Simulation summary

| formula | symmetry | system | method | result |
|---|---|---|---|---|
| Mg<sub>3</sub>Ta<sub>6</sub>O<sub>11</sub> | No. 164 | - | HSE06+SOC | intrinsic S<sub>aa</sub>(600 K) -7 μV/K; intrinsic S<sub>aa</sub>(900 K) -54 μV/K; thermopower S (undoped, c direction, 600 K) -696 μV/K; thermopower S (undoped, c direction, 900 K) -556 μV/K |
| BaVO3Cl | Pnma | at 600 K | r2SCAN meta-GGA | a-axis lattice thermal conductivity 0.90 W/(m K); κ<sub>L</sub> along b 2.7 W/(m K); LTC along the c-axis 0.68 W/(m K) |